Computed values

formula, space group, case, theory, remark, result, measured
Ga3NP2, I-4m2, "(100) surface, 7.3 Å film", PBEsol+D3, -, calculated smallest direct gap 0.460 eV, -
BiCa2CdSb, "Cmc21, #36", -, r²SCAN, -, transverse speed of sound in a polycrystal 2.017 km/s; elastic Debye temperature 213.1 K, -
yttrium disilicide (YSi2), -, "(110) surface slab, ~8 Å thick, outermost Y replaced by Lu", HISS+SOC, -, calculated band gap 0.0 eV, -
LiNi2Cu9, P-3m1, -, SevenNet-l3i5 (machine-learned potential), -, bulk modulus 134 GPa, -
Au2Bi3, "P63/mmc, #194", "neutral V_Bi (6-fold site), cell size N_atoms = 30", r²SCAN, -, mean outward shift of the defect site's first shell of neighbours 0.135 Å; largest shift of a host atom 0.189 Å, -
Ag3Al5, "P3m1, #156", -, MS-PBEl, -, density of states within about 0.4 eV of the Fermi level 0.356 states/eV per atom, -
Pt5Zn4Ga, P4/mmm, "(101) surface, 8.4 Å film", PBEsol, -, mean distance to the nearest neighbour 2.561 Å; distance between the film's outermost nuclei 7.954 Å; shortest distance between two atoms 2.491 Å, -
Ag3Cu4, "I4mm, #107", -, PET-MAD-S 1.6 (machine-learned potential), -, shear modulus (Hill average) 38.57 GPa; Young's modulus (Hill average) 103.7 GPa; elastic constant C11 169.8 GPa; elastic constant C12 70.61 GPa; elastic constant C13 101.9 GPa; elastic constant C33 117.9 GPa, -
AlBInSb3, "Imm2, #44", "neutral V_In, 30-atom supercell, referenced to the pure elements", PBEsol, -, defect formation energy 0.4 eV, -
phenacite-type germanium nitride, -, "Se_Ge, 1 out of 18", MS0, doubtful: it includes the strain energy of another functional's geometry, substitution energy 5.5 eV, -
Ge11Si, "P-4m2, #115", -, HSEsol, -, calculated widest gap near the Fermi level 0.740 eV; calculated gap between filled and empty levels 0.740 eV, -
CoF6In, "R-3, #148", "Zn_In, 1 out of 4", MS-PBEl, -, spin polarisation near the Fermi level -14.81 %; net spin moment of the cell 15.85 μB; largest spin moment on one atom 3.285 μB, -
AuHS, "Aem2, #39", "atomically thin sheet, 3-layer-thick film", HSE12, -, ionization energy 5.5 eV, -
ordered In2Al0.5Ga0.5PBi2, "C222, #21", -, r²SCAN, -, energy of formation -0.1 eV/atom, -
zinc telluride (ZnTe), -, "S_Te, doped with 3.7% sulfur", HSE06, -, calculated widest gap near the Fermi level 2.021 eV; calculated gap between filled and empty levels 2.021 eV, undoped ZnTe (F-43m): band gap 2.26 eV (298 K)
TaRuCo2, I4/mmm, "neutral Ru vacancy, 32-atom cell, from the pure elements", r²SCAN, -, defect formation energy 2.3 eV, -
(110) Ru5TaTi4 surface, "P4/mmm, #123", film thickness 8.7 Å, MACE-MPA-0 (machine-learned potential), -, surface energy 2.3 J/m2, -
(100) ordered Mg0.75Zn0.25O surface, "Imm2, #44", film thickness 3.5 Å, HISS, -, electron affinity 2.1 eV, -
As3Ni4Y2Zn, "C222, #21", "Cu_Ni (site 2 of 3), 1 out of 12", PBEsol, -, density of states within about 0.4 eV of the Fermi level 0.503 states/eV per atom, -
Al3Hf3PdRh2, "P31m, #157", "neutral Al_Rh, cell size N_atoms = 27", r2SCAN+SOC, -, density of states within about 0.4 eV of the Fermi level 0.387 states/eV per atom, -
Bi2O2Se, I4/mmm, -, HSE06, -, calculated widest gap near the Fermi level 1.134 eV; calculated gap between filled and empty levels 1.134 eV, -
(110) Fe3MnNi surface, "I4mm, #107", film thickness 7.9 Å, HSE06, -, density of states within about 0.2 eV of the Fermi level 0.232 states/eV per atom; spin polarisation near the Fermi level -14.40 %; largest spin moment on one atom 3.715 μB, -
cadmium pyrophosphate (Cd2P2O7), "P-1, #2", "neutral V_O (site 1 of 7), 44-atom supercell, referenced to the pure elements", HSE06, doubtful: it includes the strain energy of another functional's geometry, defect formation energy 4.1 eV, -
Al7Co5Cu2, "P4/mmm, #123", -, HSEsol, -, bulk modulus 183 GPa, -
HfIn6Ti5, "Immm, #71", -, PBEsol, -, density of states within about 0.4 eV of the Fermi level 0.837 states/eV per atom, -
FeNS, "Pmn21, #31", -, MACE-MPA-0 (machine-learned potential), -, volume 10 Å³/atom, -
MnO6Pd2, "P-31m, #162", -, r2SCAN+rVV10, -, net moment 0.3 μB/atom, -
(110) Ca5Ga surface, "P4/mmm, #123", film thickness 7.9 Å, r²SCAN, -, surface energy 0.5 J/m2, -
B2Mo5P, "Fmmm, #69", "Se_P, 1 out of 4", r²SCAN, -, density of states within about 0.4 eV of the Fermi level 0.624 states/eV per atom, -
La2MnIr3, R-3m, "Ru substituting for Ir, 1 in 12", r²SCAN, -, substitution energy 1.0 eV, -
GeP2Se3Y6, "P-1, #2", "neutral P_Se (site 2 of 2), cell size N_atoms = 36", HSE12, -, density of states within about 0.4 eV of the Fermi level 0.215 states/eV per atom, -
WPt3, P63/mmc, -, OFR2, -, calculated band gap 0.0 eV, -